Simulation summary

palladium silicide (Fm-3m, no. 225), +1.5% biaxial strain in the (001) plane, other dimensions held by PET-OMat-S (machine-learned potential) → lowest optical phonon at the zone centre (negative if imaginary) 168.1 cm⁻¹